YRh<sub>2</sub>NiB (space group P2/m)
functional: r²SCAN+rVV10
DOS within ~0.4 eV of E<sub>F</sub>: 0.140 states/eV per atom

ordered Ba<sub>0.2</sub>Ca<sub>0.8</sub>Te<sub>0.4</sub>Se<sub>0.6</sub> (space group Cm)
functional: HSE06
formation enthalpy: -2.04 eV per atom

ordered Cs<sub>2</sub>Cd<sub>0.5</sub>Zn<sub>0.5</sub>Pb (space group C2/m), Al substituting for Zn, site fraction 1/4
functional: HSE06
calculated maximum bandgap in the neighbourhood of the Fermi energy: 0.523 eV
calculated E<sub>gap</sub> (HOMO-LUMO): 0.000 eV

Ga<sub>2</sub>SbS<sub>4</sub>(100) slab (space group I4/m), 10.8 Å thin film
functional: rMS-RPBEl
remark: doubtful: it includes the strain energy of another functional's geometry
surface energy γ: 0.07 J m-2

LaPdGaAl<sub>2</sub>(010) slab (space group Imm2), 8.7 Å thin film
functional: HSE12s+SOC
DOS within ~0.2 eV of E<sub>F</sub>: 0.574 states/eV per atom

MgBeHg4S6 (space group Cm)
functional: PBEsol
CBM effective mass: 0.11 m_0

Ba<sub>2</sub>CaNbO<sub>6</sub> (space group C2/m)
functional: r²SCAN
formation enthalpy: -3.03 eV per atom

TiSn<sub>3</sub>S<sub>7</sub>Te (space group P3m1)
functional: r²SCAN+D3(BJ)
DOS within ~0.4 eV of E<sub>F</sub>: 0.272 states/eV per atom

Ca<sub>6</sub>NbO<sub>8</sub> (space group I4/mmm), neutral interstitial Nb, pure-element reservoirs, 30-atom supercell
functional: MS1
remark: doubtful: it includes the strain energy of another functional's geometry
energy of formation: 4.41 eV

Rh<sub>4</sub>PdAl<sub>5</sub>(110) slab (space group P4/mmm), 8.3 Å thin film
functional: HSE06
DOS within ~0.2 eV of E<sub>F</sub>: 0.377 states/eV per atom

ZrMo2SiC4 (space group P3m1), (11-20) surface, 8.5 Å film
functional: HISS+SOC
E<sub>vac</sub> − E<sub>F</sub>: 3.95 eV

AuSn<sub>2</sub>(001) slab (space group C2/c), 6.4 Å thin film
functional: r²SCAN
E<sub>vac</sub> − E<sub>F</sub>: 4.40 eV

CaTl<sub>3</sub>(311) slab (space group Pm-3m), 8.6 Å thin film
functional: r²SCAN
remark: doubtful
DOS within ~0.2 eV of E<sub>F</sub>: 0.488 states/eV per atom

α-RuP4 (space group P21/c), (010) surface, 7.0 Å film
functional: HSE06
calculated lowest direct bandgap: 0.883 eV
experiment: bulk RuP4 (r, CdP4 type, P21/c): band gap = 0.38 eV (powder, 300 to 500 K, thermal gap, twice the resistivity activation energy, resistivity vs temperature)

Ni<sub>7</sub>Ge<sub>4</sub> (space group P-6m2), neutral Ge vacancy (10-fold site), nickel-rich, 33 atoms/cell
functional: LDA
remark: doubtful: it includes the strain energy of another functional's geometry
energy of formation: 0.87 eV

ordered Hg<sub>0.5</sub>Zn<sub>0.5</sub>S, (11-20)-oriented slab, film thickness ~8 Å, plane indexed on the ordered lattice, Te replacing the outermost S atoms
functional: HSEsol
VBM depth below vacuum: 6.02 eV

ScFeGe (space group P4/nmm), neutral antisite Sc on the Ge sublattice, pure-element reservoirs, 24-atom supercell
functional: r²SCAN+rVV10
energy of formation: 3.48 eV

MgCuSi (space group P31m), neutral Mg vacancy, pure-element reservoirs, 27-atom supercell
functional: PBEsol
energy of formation: 1.51 eV

Sr<sub>2</sub>Pd<sub>2</sub>Ga, (100)-oriented slab, film thickness ~10 Å, plane indexed on the ordered lattice, Eu replacing the outermost Sr atoms
functional: PBEsol
E<sub>vac</sub> − E<sub>F</sub>: 2.96 eV

La2AgSi2 (space group P4/mbm)
functional: PBEsol
DOS within ~0.4 eV of E<sub>F</sub>: 0.624 states/eV per atom

MnAl<sub>2</sub>Ge(001) slab (space group Cmcm), 15.7 Å thin film
functional: HSE06
remark: doubtful: it includes the strain energy of another functional's geometry
surface energy γ: 1.45 J m-2

ordered Mg<sub>0.2</sub>Cd<sub>0.2</sub>Zn<sub>0.6</sub>Te (space group Imm2)
functional: TM
remark: doubtful: it includes the strain energy of another functional's geometry
formation enthalpy: -0.43 eV per atom

HfZr<sub>5</sub>FeAs<sub>2</sub> (space group Amm2)
functional: r²SCAN
formation enthalpy: -0.68 eV per atom

MnCo<sub>2</sub>(001) slab (space group Cmcm), 3.9 Å thin film
functional: PBEsol
surface energy γ: 3.01 J m-2